DFT results

[r2SCAN+rVV10] Rb4CdCl6 (R-3c), neutral Rb vacancy, site 6a at 0 0 0.25, Rb-rich: defect formation energy = 5.58 eV
[r2SCAN with HSE06 band edges] wurtzite AlN (P63mc, no. 186), Al-site Mo (Mo_Al): unpaired electrons (charge +3) = 0.00, unpaired electrons (charge +2) = 1, unpaired electrons (charge +1) = 2, unpaired electrons (charge 0) = 1, unpaired electrons (charge -1) = 4
[r2SCAN+U] CoNb2O6 (Pbcn), (110) surface, ending in O over O and CoNb: outer atoms move out from slab middle (O) = 0.05 Å
[r2SCAN+rVV10 with HSE06 band edges] AgMg2AlTe4 (I-42m, no. 121), Te-site F (F_Te): zero phonon line (electron capture at charge 0) = 1.59 eV, relaxation energy (electron capture at charge 0) = 0.52 eV, mean phonon energy (electron capture at charge 0) = 26 meV, lower bound on the Huang Rhys factor (electron capture at charge 0) = 19.9, classical barrier to nonradiative capture (electron capture at charge 0) = 0.54 eV, emission peak if radiative (electron capture at charge 0) = 1.06 eV